ordered Mo0.5W0.5TiO4 in Cm, No. 8; r2SCAN; density ρ 5.711 g/cm³; ⟨d_NN⟩ 1.873 Å; unit-cell parameter a 12.85 Å; b lattice parameter 3.764 Å; c 6.529 Å; conventional-cell β 111.9 deg
In2GaAl3N6 in Cm, No. 8, +1.5% equibiaxial strain in (001), other strain components zero; PBE (remark: doubtful); hole effective mass (harmonic mean over directions) 0.537 m₀
MoReS4 in P-6m2, No. 187, at 6 GPa; r2SCAN+rVV10; electronic density of states near the Fermi level (within about 0.2 eV) 0.443 states/eV per atom
Hf5Zr2C7 in I4/mmm; PBEsol; V/N 12.4 A^3/atom
CdS in P-6m2, No. 187; LDA; total energy per atom referenced to the wurtzite (B4) structure 290.0 meV per atom
Li2Y in Fd-3m, No. 227; LDA; polycrystalline Poisson's ratio ν (Hill average) 0.351; longitudinal wave velocity of the polycrystalline aggregate 3.900 km/s; speed of sound (shear waves, polycrystal) 1.867 km/s; Debye temperature from elastic wave velocities 223.8 K
In6P5As in Pm, No. 6, +3% equibiaxial strain in (001), other strain components zero; HSE06 (remark: doubtful: the step to a band edge, which was taken from another method's bands, may not hold here); calculated E_g (direct) 0.829 eV
ordered Ge0.4Si0.6 in R3m, No. 160, +3% equibiaxial strain in (0001), other strain components zero; GFN1-xTB (tight binding); electron effective mass m* 0.34 m₀